When AlGa2ZnBa (I-4m2, No. 119) is calculated with GGA-PBEsol, the calculated band gap is 0.00 eV.
When Mg2STe (R3m, No. 160) is calculated with HSE, the calculated band gap is 2.32 eV.
When ScCd2BiO6 (R3) is calculated with DD-RSH-CAM, the calculated band gap is 3.61 eV.
When Ir2Co2Sb4TeSe3 (P1, No. 1) is calculated with r²SCAN, the calculated band gap is 0.70 eV.